GdPd₂Si in Pnma was studied in DFT-PBEsol, where its electronic DOS in a window of about ±0.4 eV centered on the Fermi energy equals 0.502 states/eV per atom, its spin polarisation near the Fermi level equals -11.93 %, its isotropic shear modulus μ (Hill approximation) equals 52.49 GPa, its Young's modulus E in the Hill approximation equals 139.6 GPa, its highest spin moment of any atom equals 6.998 Bohr magnetons and its Poisson's ratio (Voigt–Reuss–Hill average) equals 0.330.

Te substituting for Ta (site 2 of 2) in 6R-TaS2 in R3m (1 in 8) was studied in r2SCAN+rVV10, where its electronic DOS in a window of about ±0.4 eV centered on the Fermi energy equals 0.408 states/eV per atom.

Within DFT-PBEsol, a neutral B interstitial in La2Zn4SnGe3 in P-4m2 (30-atom cell) is found to have an electronic DOS in a window of about ±0.4 eV centered on the Fermi energy of 0.352 states/eV per atom.

A neutral Ru vacancy defect in Ca₂RuIr₃Si₄ in P4̄m2 (supercell size: 40 atoms) was studied in DFT-PBEsol, where its electronic DOS in a window of about ±0.4 eV centered on the Fermi energy equals 0.457 states/eV per atom.

Substitutional Bi on the Hf site in HfTe₃ (hafnium tritelluride) in P2₁/m (on 1 of 8 sublattice sites) was studied in optB88-vdW, where its electronic DOS in a window of about ±0.4 eV centered on the Fermi energy equals 0.354 states/eV per atom.

Within hybrid DFT (HSE06), Nb2CuAl3 in P63/mmc is found to have an electronic DOS in a window of about ±0.4 eV centered on the Fermi energy of 0.215 states/eV per atom.

Substitutional Cu on the Ag site in RhPtAg in P4/nmm (dopant: Cu, 25%) was studied in vdW-DF3-opt1, where its electronic DOS in a window of about ±0.4 eV centered on the Fermi energy equals 0.970 states/eV per atom.

Within DFT-PBEsol, Ag15In4Sn in P4/mmm is found to have an electronic DOS in a window of about ±0.4 eV centered on the Fermi energy of 0.298 states/eV per atom.